{"formula": "GaInZnO4", "sg": "R3m, rhombohedral", "case": "Ag substitutional on In (AgIn), ordered supercell, q = 0, 2 unpaired spins, defect density 1e20 cm⁻³", "xc": "HSE06 (partly with r2SCAN force constants) + T-matrix and Boltzmann transport", "remark": "the same calculation in r2SCAN missed its lab check; leaves out scattering by the defect's spin or reorientation; the change in the bonds probably reaches beyond the atoms calculated; the real, disordered material conducts heat much less well", "mean phonon-defect scattering rate from the mass change alone (0.5 THz) [ns⁻¹]": 5.5e-05, "mean phonon-defect scattering rate from the mass change alone (1 THz) [ns⁻¹]": 0.00090, "mean phonon-defect scattering rate from the mass change alone (1.5 THz) [ns⁻¹]": 0.0051, "mean phonon-defect scattering rate from the mass change alone (2 THz) [ns⁻¹]": 0.015, "mean phonon-defect scattering rate from the mass change alone (3 THz) [ns⁻¹]": 2.4, "mean phonon-defect scattering rate from the mass change alone (4 THz) [ns⁻¹]": 0.40}